Calculations on RuAl (CsCl structure) Σ3 (111)[1$\bar{1}$0] STGB containing Mn substituted for Al (3.24 at/nm² of solute) with r2SCAN (remark: the solute's site lies off the boundary plane) yield a closest Mn-Ru approach of 2.53 Å, a closest Mn-Al approach of 3.05 Å, a q$_{Bader}$(Mn solute) of 0.72 e, a solute-induced expansion normal to the boundary (relative to the clean boundary) of -0.01 Å and a Mn impurity moment of 3.23 μ_B.